| compound | symmetry | lab value | functional | result |
|---|---|---|---|---|
| monoclinic copper germanium sulfide | - | a = 5.3 Å (on the paper's own axes) | PBE0 | lattice constant a 6.456 Å; lattice constant b 11.320 Å; lattice constant c 6.442 Å; cell angle β 108.49 degrees |
| cubic RhGd | Pm-3m | a = 3.44 Å (CsCl type) | PBE+D3 | lattice constant a 3.413 Å |